Calculated properties

| formula | symmetry | theory | unscreened plasma energy of free electrons [eV] | least unscreened plasma energy over polarisations [eV] | lowest plasmon [eV] | plasmonic quality −ε1/ε2 at 633 nm | sunlight absorbed by an opaque piece [%] | daylight through a 10 nm film [%] |
|---|---|---|---|---|---|---|---|---|
| Nb5Zr | Cmmm, no. 65 | DFT-r2SCAN | 6.60 | 6.20 | 10.30 | 0.41 | 30 | 26 |
| AlGa7La2 | P-4m2, no. 115 | DFT-r2SCAN | 4.63 | 3.48 | 13.47 | 0.20 | 34 | 16 |
| InAu5La6 | Immm, no. 71 | DFT-r2SCAN | 3.74 | 3.44 | 11.62 | 0.39 | 38 | 30 |
| In6MgBa2 | P-3m1, no. 164 | DFT-r2SCAN | 3.55 | 2.58 | 10.33 | 0.31 | 34 | 22 |